Q: What does PBE0-D3(BJ) give for gaseous YCl3(NCMe) (NCMe: acetonitrile)?
A: The R(Y-Cl), central atom-ligand is 2.455 Å, the R(Y-N), central atom-ligand is 2.401 Å, the central Y atomic charge from intrinsic atomic orbitals is 1.20 e and the net atomic charge of the central yttrium atom by Bader partitioning is 2.15 e.

Task: estimate the ωB97X-D3(BJ) result for gaseous YCl3(OMe2) (name: trichloro(dimethyl ether)yttrium).
Answer: distance from the yttrium centre to a ligand chlorine atom 2.460 Å, interatomic distance d(Y-O) 2.286 Å, smallest angle subtended at yttrium by two bonded chlorine atoms 117 °, largest ∠Cl–Y–Cl 121 °, smallest ∠(Cl–Y–O) 92 ° and widest Cl–Y–O angle 100 °

Q: What does ωB97X-D3(BJ) give for gaseous YCl2 (name: yttrium dichloride)?
A: The distance from the yttrium centre to a ligand chlorine atom is 2.420 Å and the Cl–Y–Cl interatomic angle is 128 °.